Calculated properties

hydrogen-occupied oxygen vacancy (one H) in a-In-Ga-Zn-O, metal atomic ratio In:Ga:Zn = 1:2:1, 7-site average, 1 In + 2 Ga coordination, E_F = E_C, ½O2 and ½H2 references by HSE (remark: a learned potential made the glass; not checked against measurements; some of its traps are shallow in r2SCAN, and may ionise in a larger cell) => formation energy at charge -1 4.33 eV
wet-etch step in which H3PO4(aq) cleaves the Ga-O bond of Ga(OH)2(H2O)-OIn(OH)2(H2O) (a cluster standing in for IGZO, ITO or another oxide of In, Ga, Zn or Sn), microsolvated by 3 extra waters, 1 mol/L etchant, metal binds the entering ligand first by B3LYP-D4/C-PCM (remark: this method missed its lab check; the metal has fewer neighbors than in many solids, so may react far more easily than its film; the metal may hold too few waters; ωB97M-V's barriers on metals are below measured ones; forms with a further bridge, which can be much lower, were left out) => Gibbs free energy increase at 25 °C between the two points that define the ωB97M-V barrier 54.8 kJ/mol
diamond cubic Si (Fd-3m), Pd on Si's site next to interstitial H, net spin 1 μB at charge 0 and 0 μB at charge -1 by HSE (remark: the spin is unsure; such values missed their lab check) => Franck–Condon relaxation energy in charge state 0 after a vertical transition from charge state -1 0.19 eV, Franck–Condon relaxation energy in charge state -1 after a vertical transition from charge state 0 0.19 eV
bare Mo(110) surface, Cl atom (bonded to Si, and to Mo of the surface; one of 3 alike) of intact adsorbed SiCl4, θ = 0.89 nm⁻² by PBEsol ΔSCF on r²SCAN+rVV10 geometries (remark: not checked against measurements; at best metastable, as a reacted form is lower) => Cl 2p3/2 core-electron binding energy shift (ΔCEBE) relative to Cl bound to Si in an isolated SiCl4 molecule once the adsorbate-free substrate's work function is added -1.27 eV
NiSi2 (Fm-3m), off-center Cl on Ni's site by GGA-PBEsol (remark: not checked against measurements; the real crystal may never be dilute in its defects) => formation energy relative to the most stable Cl site in the extreme Ni-rich limit, where a native defect has zero formation energy 2.06 eV, formation energy relative to the most stable Cl site in the extreme Si-rich limit, where a native defect has zero formation energy 0.00 eV, ΔE_f relative to the most stable Cl site (midpoint chemical potentials) 1.00 eV
gas-phase ligand exchange between TaF5 and SiH2Cl2 to form TaClF4 and SiH2ClF by ωB97M-V//ωB97X-D3(BJ) (remark: not checked against measurements) => enthalpy of activation at 298 K (singlet pathway, from separated reactants) 27.8 kJ/mol
e + GeH(NH2)2 → NH2 + GeH(NH2)+ + 2e (dissociative ionization, gas phase) by ωB97M-V//ωB97X-D3(BJ) (remark: not checked against measurements) => thermochemical threshold E_th(0 K) 10.50 eV
Al-rich antiphase boundary formed on (1 0 0) between domains of CsCl-type OsAl displaced by 1/2[1 -1 1] by r²SCAN (remark: not checked against measurements) => antiphase boundary energy at the chemical potential of elemental Al -1.418 J m⁻²
CHCHCHC(CH)CHC(ads) on I-precovered Rh(111) with an I areal density of 3.0 × 10^14 cm⁻², 1.01 nm² surface supercell by RPBE//rev-vdW-DF2 (remark: the same calculation in rev-vdW-DF2 missed its lab check on clean surfaces) => formation energy relative to CH4(g) and H2(g) 10.34 eV, coverage-induced change in adsorption energy from the clean surface (positive if weaker) 0.97 eV
reactant complex (RC) of the protolysis TaF5(g) + CH3OH(g) → Ta(CH3O)F4(g) + HF(g), singlet spin state by ωB97M-V//ωB97X-D3(BJ) (remark: not checked against measurements) => H_rel (298 K, separated reactants as zero) -108.5 kJ/mol
P–Rh pair (neutral atoms, isolated), ΔE = E_pair − ΣE_atom, lowest electronic state identified by scalar-relativistic LDA (remark: not checked against measurements) => potential energy of interaction with the atoms 0.5 Å apart 1239.1 eV, potential energy of interaction with the atoms 0.6 Å apart 706.3 eV, potential energy of interaction with the atoms 0.7 Å apart 427.6 eV, potential energy of interaction with the atoms 0.8 Å apart 264.3 eV, potential energy of interaction with the atoms 0.9 Å apart 159.8 eV, potential energy of interaction with the atoms 1 Å apart 94.76 eV
amorphous silicon oxycarbide with 9% C and no H (modelled as Si42C10O64), reaction Si-C + NH3 → Si-NH2 + H-C of one molecule with one Si-C bond, at one 1.94 Å bond picked for a low transition state, with the attacked Si bonded to 3 O and 1 C, and the leaving C to 4 Si at angles of 106°, 110° and 114° to the bond by r²SCAN+rVV10 (remark: barely checked against measurements; the glass is a bond-switching model; probably about 0.2 eV too low, to judge by coupled cluster on molecules) => E_TS (vs. free gas + empty glass) 0.21 eV, ΔE‡ relative to the molecule's lowest minimum beside the bond 0.97 eV
gas-phase dissociative electron attachment e⁻ + GeHMeCl → GeHMe + Cl⁻ by r²SCAN-D4//ωB97X-D3(BJ) (remark: not checked against measurements) => thermochemical threshold E_th(0 K) -0.24 eV
amorphous In-Zn oxide (In:Zn = 2:1), Zn atom (bonded to 4 O; 3.79 Å from the defect) at an O vacancy holding two H (charge 0; as two H on metals; the missing O was bonded to 4 In; nearest metals In at 2.1 Å, In at 2.2 Å, In at 2.7 Å, In at 3.0 Å and In at 3.5 Å) by LAK on r²SCAN geometries (remark: such values missed their lab check; a learned potential made the glass; the structure isn't a minimum in HSE06) => ⁶⁷Zn quadrupole coupling constant (C_Q) -11.3 MHz
Sb_Si substitutional defect at the coincidence-site-lattice interface of Si-terminated CoSi2(111) and Ru(0001), substituted for Si at a distance of 2.5 Å from the interface, solute areal density 1/(0.86 nm²), lattice-matched with 7:13 surface cells at a relative rotation of 5.2°, Ru lattice strained 2% and 2% by r²SCAN (remark: not checked against measurements; an idealized interface, with no sites tried inside the Ru) => segregation energy relative to a substitutional site in bulk CoSi2 (negative = favorable segregation) 0.43 eV
pristine Ru(0001), (benzene)(1,3-cyclohexadiene)ruthenium adsorbed on a full inhibitor layer of acetic acid (bound by AcOH → C2H3O2* + ½ H2; 7.6 per nm²), 10 Pa gas pressure, 1.57 nm² cell by transition-state theory on r²SCAN+rVV10 (remark: not checked against measurements; with estimated vibrations) => lg θ_eq for molecular adsorption at 250 °C, with no reactions considered -10.7